| Formula | Functional | Remark | Result |
|---|---|---|---|
| HfS₂(0001) (P3̄m1)/Ba₃Nb₂O₈(0001) (R3̄m) interface | r²SCAN+rVV10 | - | work of separation (WoS) 0.33 J m-2; shortest film–substrate distance 3.46 Å; potential step due to the interface dipole 0.98 eV |
| Hg₀.₃₁₂₅Mg₀.₆₈₇₅Se₀.₈₁₂₅Te₀.₁₈₇₅/InₓAl₁₋ₓSb (x = 0.25) heterojunction, strained to GaSb (110) | HSE06 with spin–orbit coupling | - | ΔE_v (Hg₀.₃₁₂₅Mg₀.₆₈₇₅Se₀.₈₁₂₅Te₀.₁₈₇₅ relative to In₀.₂₅Al₀.₇₅Sb) -1.338 eV; calculated E_g(Hg₀.₃₁₂₅Mg₀.₆₈₇₅Se₀.₈₁₂₅Te₀.₁₈₇₅) 1.666 eV; calculated E_g(In₀.₂₅Al₀.₇₅Sb) 1.079 eV |
| Co(0001) on Sc2Si2O7(111) (thortveitite structure) | r²SCAN+rVV10 | this method failed a lab check: a work of adhesion's change between two substrates | interfacial cleavage energy 1.16 J m-2; work of adhesion (lesser of the work of separation and twice the metal surface energy) 1.16 J m-2; contact angle (CA) 123 degrees |
| F-43m CdSe(110) on F-43m CdS(110) | r²SCAN+rVV10 with HSE06 band edges | this method missed its lab check | ΔE_c (CdSe relative to CdS) -0.11 eV |